PET-MAD-S 1.6 (machine-learned potential) predicts that NbTaMo2Si4 (space group Pmmm) has a lowest Γ-point phonon frequency excluding acoustic modes (imaginary reported as negative) of -118.7 cm-1. PBEsol+D3(BJ)+SOC gives ordered Ti0.5Hf0.5O2 (space group F-43m, No. 216) (+0.5% (001) biaxial strain) a computed bandgap of 4.1 eV. As measured, Ti0.5Hf0.5O2 (orthorhombic, Pbcn) has an optical gap of 3.42 eV (nanostructure, nanocrystalline sputtered film, allowed indirect transition, optical transmission). DFT-PBE gives Al4LuCaGe4 (space group P2/m, No. 10) a volumetric mass density of 4.836 g/cm3, an average nearest-neighbor distance ⟨dNN⟩ of 2.632 angstrom, a lattice parameter a of 6.753 angstrom, a lattice parameter b of 4.224 angstrom, a lattice parameter c of 7.383 angstrom and a cell angle beta (conventional cell) of 90.13 deg. DFT-PBE predicts that SrMgF4 (space group R-3m) has a ΔHf of -3.7 eV atom⁻¹. DFT-PBEsol gives ordered ZnS0.5Te0.5 (space group R3m, No. 160) an average volume per atom of 23 Å3/atom. LAK gives Cr3MoO8 (space group P2/m, No. 10) a density of states within about 0.4 eV of the Fermi energy of 0.270 states/eV per atom, a spin polarisation in the vicinity of the Fermi level of 79.46 % and a largest atomic spin magnetic moment of 2.561 μB. r2SCAN+SOC gives PdKCsBr4 (space group Pmmm, No. 47) a lowest Γ-point phonon frequency excluding acoustic modes (imaginary reported as negative) of 50.80 cm-1. DFT-PBEsol gives Mg3SbBi (space group P3m1, No. 156) (+1.6% (0001) biaxial strain) (remark: without LO-TO splitting) an ω_max(Γ) of 234 cm-1. DFT-PBE gives ordered GaP0.5As0.5 (space group P3m1, No. 156) a lowest Γ-point phonon frequency excluding acoustic modes (imaginary reported as negative) of 65.58 cm-1. PW91 gives NiBe12 (space group I4/mmm, No. 139) (remark: doubtful; without LO-TO splitting) an ω_max(Γ) of 959 cm-1. DFT-PBEsol gives ScYO3 (space group P6_3/mmc, No. 194) (ε_[1-100] = +1.6%, uniaxial) a computed Eg (direct) of 3.229 eV. DFT-r2SCAN gives CsAsTe2 (space group P4/mbm, No. 127) a density of states within about 0.2 eV of the Fermi energy of 0.655 states/eV per atom.